Calculated properties

## orthorhombic LiNb2O4 [#58]
PBE results
E_f: -2.39 eV atom⁻¹

## CsAlTiO4 [F-43m]
r²SCANh results
E_f: -3.09 eV atom⁻¹